1. HfZr5GaSb2 (space group Amm2): r2SCAN+SOC calculated E_gap 0.00 eV
2. NbSiSe (space group P4/nmm): r2SCAN+rVV10 calculated E_gap 0.00 eV
3. Ir6Al5Si (space group Cmmm, orthorhombic): HSEsol calculated E_gap 0.00 eV
4. Sc2PSe (space group Pmmn): vdW-DF3-opt1 calculated E_gap 0.00 eV
5. CaMg2BN3 (space group I4/mmm, tetragonal): r²SCAN calculated E_gap 0.94 eV
6. Mg2TaN3 (space group Cmce): DSH calculated E_gap 2.76 eV
7. MgCu4Sn-type MgLuNi4: GGA-PBEsol calculated E_gap 0.00 eV
8. PbCdSSe (space group Cm, monoclinic): GGA-PBEsol (remark: doubtful: the gap is so narrow that the bands may be crossed or inverted) calculated E_gap 0.13 eV
9. Au2SnSb (space group P4/mmm, tetragonal), ε_[110] = -0.8%, uniaxial: DFT-LDA calculated E_gap 0.00 eV
10. Ba2Fe2OSe2H2 (space group I4/mmm, tetragonal): HSE (remark: doubtful) calculated E_gap 1.83 eV
11. SrCu4Sn2 (space group I4/mcm, tetragonal): MS1 calculated E_gap 0.00 eV
12. Cr7S8 (space group C2/m, monoclinic): v2-sregTM (remark: not the ground state) calculated E_gap 0.00 eV